At the r2SCAN meta-GGA level, Gd3SbO7 in Cmcm, #63 shows a calculated widest gap near the Fermi level of 3.322 eV and a calculated gap between filled and empty levels of 3.322 eV. At the HSE06 hybrid DFT level, a neutral bromine vacancy (next to 1 In and 5 K) in K3InBr4 in I4/mmm, #139 (32-atom supercell, referenced to the pure elements) shows a formation energy of 3.91 eV. At the HSE06 hybrid DFT level, the (100) surface of Ni3Al2 in Fdd2, #43 (slab thickness = 4.2 Å) shows a calculated band gap of 0.00 eV. At the GGA-PBEsol level, the (11-20) surface of RbNaTlBi in R3m, #160 (slab thickness = 7.9 Å) shows an electron affinity of 2.66 eV. According to r2SCAN meta-GGA, the (10-10) surface of Ti3Ir2Zn3 in P-62m, #189 (slab thickness = 18.1 Å) has a surface energy of 2.33 J/m2. According to HSE06 hybrid DFT, the (110) surface of PtGe2 in Pnnm, #58 (slab thickness = 16.9 Å) has a density of states within about 0.4 eV of the Fermi level of 0.272 states/eV per atom. According to GGA-PBEsol, the (100) surface of WCoNi2 in I4/mmm, #139 (slab thickness = 5.2 Å) has a density of states within about 0.2 eV of the Fermi level of 1.192 states/eV per atom, a spin polarisation near the Fermi level of -29.47 % and a largest spin moment on one atom of 1.142 μB. According to GGA-PBEsol, Au substituting for Pt in L12 Pt3Ag in Pm-3m (1 in 24) has a substitution energy of 0.17 eV. At the vdW-DF2 level, A15 Nb3Pt in Pm-3n, #223 shows a density of states within about 0.4 eV of the Fermi level of 1.139 states/eV per atom. According to DFT-LDA, the (110) surface of Ti3Nb2Ru5 in P4/mmm, #123 (slab thickness = 6.5 Å) has a work function of 4.44 eV. At the r2SCAN meta-GGA level, the (11-20) surface of SrGe2 in R-3m, #166 (slab thickness = 6.2 Å) shows a surface energy of 0.63 J/m2. At the GGA-PBEsol level, a titanium substitutional on scandium in KNa2ScBr6 in R3, #146 (1 of 4 replaced) shows a net spin moment of the cell of 1 μB and a largest spin moment on one atom of 0.878 μB. At the GGA-PBEsol level, the (100) surface of BaLaAu4 in I-4m2, #119 (slab thickness = 6.3 Å) (remark: doubtful) shows a density of states within about 0.2 eV of the Fermi level of 0.548 states/eV per atom. According to PET-OMAD-S (machine-learned potential), BaSr8As6 in R-3 has a shear modulus (Hill average) of 16.28 GPa, a Young's modulus (Hill average) of 41.92 GPa, an elastic constant C11 of 66.70 GPa, an elastic constant C12 of 29.20 GPa, an elastic constant C13 of 28.58 GPa and an elastic constant C33 of 28.46 GPa. At the r2SCAN meta-GGA level, the (010) surface of IrSbP in P21/c (9.3 Å film) shows a work function of 4.93 eV. At the r2SCAN meta-GGA level, a neutral arsenic vacancy (site 2 of 3) in Ga5AlP3As3 in P3m1, #156 (36-atom supercell, referenced to the pure elements) (remark: doubtful) shows a formation energy of 3.64 eV. At the TM level, an antimony substitutional on bismuth (12-fold site) in Ba2GaBi5 in I4mm, #107 (1 of 20 replaced) (remark: doubtful) shows a density of states within about 0.4 eV of the Fermi level of 0.461 states/eV per atom. According to r²SCAN+D3(BJ)-ATM, a (100)-oriented slab of Ta6Nb (roughly 10 Å in thickness, corresponding to a {210} face of the cubic parent) has a work function of 4.12 eV. At the PBEsol+DMFT level, the (100) surface of MnAuZn2 in I-4m2, #119 (slab thickness = 4.0 Å) shows a largest lasting moment of a d shell in the paramagnet of 3.833 μB and a largest instantaneous moment of a d shell of 3.888 μB. According to HSE12s, the (11-20) surface of SrHSBr in P6_3mc, #186 (slab thickness = 7.0 Å) has a calculated band gap of 4.26 eV. According to HSE06 hybrid DFT, a neutral sodium interstitial in FrNa2P in Pmmn, #59 (supercell size: 32 atoms) has a calculated widest gap near the Fermi level of 0.284 eV and a calculated gap between filled and empty levels of 0.000 eV. At the HSE06 hybrid DFT level, a (110)-oriented slab of Co2Pt (film thickness ~7 Å, {100}-oriented with respect to the parent cubic axes, Fe in place of the outermost Co) (remark: doubtful: the cells may be in different spin or electronic states, so their differences needn't come from the stated change) shows a density of states within about 0.2 eV of the Fermi level of 0.332 states/eV per atom, a spin polarisation near the Fermi level of -39.60 % and a largest spin moment on one atom of 3.419 μB. According to HSE06 hybrid DFT, a hafnium substitutional on titanium (site 2 of 2) in Ca3LaTi4O12 in Pm, #6 (1 of 8 replaced) has a density of states within about 0.4 eV of the Fermi level of 0.174 states/eV per atom. According to GGA-PBEsol, Bi substituting for Cu in Ba2CuO3 in Immm (1 in 5) (remark: doubtful: the average over energy may be far from the value at the Fermi level itself, and can even change the other way) has a density of states within about 0.4 eV of the Fermi level of 0.142 states/eV per atom.